DFT results

[DFT (LDA)] ScLu2AlO6 in C2/m (remark: doubtful: it includes the strain energy of another functional's geometry): ΔH_f = -3.70 eV atom⁻¹
[vdW-DF3-opt2] VRu2Zn in P4/mmm: ΔH_f = -0.23 eV atom⁻¹
[DFT (r2SCAN)] Ga4NP2As in Cm: ΔH_f = -0.39 eV atom⁻¹
[TPSS] IrWO4 in I41md (remark: doubtful: it includes the strain energy of another functional's geometry): ΔH_f = -1.27 eV atom⁻¹
[hybrid DFT (HSE06)] ZrTiPt2Cu2In2 in P-4m2: ΔH_f = -0.67 eV atom⁻¹
[DFT (r2SCAN)] TiRhIr2Al8 in P4/mmm: ΔH_f = -0.54 eV atom⁻¹
[PET-OMAD-S (machine-learned potential)] HfTi5C3 in P31m: ΔH_f = -0.70 eV atom⁻¹
[DFT (LDA)] CaBeZn2S4 in P3m1: ΔH_f = -1.12 eV atom⁻¹
[rMS-RPBEl] TiMo2B4 in Immm: ΔH_f = -0.72 eV atom⁻¹
[PET-OMat-S (machine-learned potential)] Zn2Ga2Sn2Sb5P in C2: ΔH_f = -0.06 eV atom⁻¹
[DFT (PBEsol)] Mg2AgInS4 in I-42m: ΔH_f = -0.93 eV atom⁻¹
[SCAN] Ti4V2C3 in P31m: ΔH_f = -0.64 eV atom⁻¹
[DFT (PBEsol)] CoIn2 in P4/mmm: ΔH_f = -0.01 eV atom⁻¹
[OFR2] ditungsten nitride in Pnnm (remark: doubtful: it includes the strain energy of another functional's geometry): ΔH_f = -0.15 eV atom⁻¹ [experiment: W2N (face-centred cubic, Fm-3m): formation enthalpy = -17.2 kcal/mol]
[DFT (PBEsol)] Ga2Al3P3As2 in Imm2: ΔH_f = -0.45 eV atom⁻¹
[DFT (r2SCAN)] InCu2Sb in Pmmm: ΔH_f = 0.20 eV atom⁻¹
[r²SCAN+D4+SOC] InAl3P3Sb in R3m: ΔH_f = -0.46 eV atom⁻¹
[SevenNet-l3i5 (machine-learned potential)] ZrVW2 in P4/mmm (remark: doubtful: it relaxed to a cell whose proportions differ from the given one's by over 8%): ΔH_f = -0.03 eV atom⁻¹
[DFT (PBEsol)] CsRbH2Cl4 in I422: ΔH_f = -1.36 eV atom⁻¹
[DFT (PBEsol)] MgCu3B in Amm2: ΔH_f = 0.20 eV atom⁻¹
[DFT (LDA)] ZrPdNiGe in F-43m (remark: doubtful: it includes the strain energy of another functional's geometry): ΔH_f = -0.57 eV atom⁻¹
[BEEF-vdW] Sc2ZnAl in Pmma: ΔH_f = -0.42 eV atom⁻¹
[hybrid DFT (HSE06)] NbTa5 in Cmmm: ΔH_f = -0.01 eV atom⁻¹
[hybrid DFT (HSE06)] HfTaNb2C2 in P3m1 (remark: doubtful: it includes the strain energy of another functional's geometry): ΔH_f = -0.68 eV atom⁻¹